{"formula": "WS2 grown in a hydrogen ambient (10^−3.5 bar, 600 °C, anion share 0.3) with Ta at a doping level of 10^17.1 cm⁻³ and given a post-growth anneal at 425 °C", "xc": "VASP (PBEsol)", "remark": "hydrogen from H2 or its compound with the anion, whichever gives it the lower chemical potential; an upper limit", "log10 of the compensating charge density in cm⁻³": 12}
{"formula": "germanium (dopant: gallium, concentration: 10^20.03 atoms/cm³, growth temperature: 850 °C)", "xc": "HSE (25% exact exchange in Si, 33% in Ge) defect energies with mass action", "remark": "an upper limit", "log10 of the compensating charge density in cm⁻³": 12}